Computed values

r2SCAN+rVV10 run on MgPbI4 [C2/m] finished: energy above the convex hull = 20 meV atom⁻¹, cohesive energy per atom = 2.75 eV atom⁻¹, ρ_calc = 5.28 g/cm^3, DFT+SOC formation energy = -0.904 eV atom⁻¹
r2SCAN+rVV10 run on PuPbCsI6 [P312] finished: magnitude of ms(Pu) with SOC = 4.76 μ_B, spin contribution to the total magnetic moment with SOC = 4.87 μB per formula unit
r2SCAN run on TmCu4Ag [F-43m] finished: Im ε_inter at ħω = 3 eV = 8.5, Im ε_inter at ħω = 5 eV = 5.0
r2SCAN run on AlAsTe [Pca21] finished: mh* along c = 0.28 m₀, a-axis hole mass mh,a = 0.33 m₀, b-axis hole effective mass = 0.53 m₀
r2SCAN run on MnCrSc [Amm2] finished: average partial charge on scandium by Bader partitioning = 1.42 e, average partial charge on chromium by Bader partitioning = -0.65 e, average partial charge on manganese by Bader partitioning = -0.77 e
r2SCAN run on MgSc4C2Sb [P-6m2] finished: total magnetic moment per atom = 0.0 Bohr magnetons per atom
r2SCAN run on Mg16Al12F [Cm] finished: plasma frequency ωp = 3.54 eV, root-mean-square Fermi velocity = 5.51 ×10⁵ m/s, ρ0 × λ = 23.5 ×10⁻¹⁶ Ω m², smallest intraband plasma frequency = 3.40 eV, maximum plasma frequency = 3.62 eV, ρ0λ along the best axis = 22.6 ×10⁻¹⁶ Ω m²
r2SCAN+rVV10 run on Ag2Cs2Br5 [P4/mmm] finished: λ_dip (reflectance) = 530 nm, R at the reflectance dip = 4 %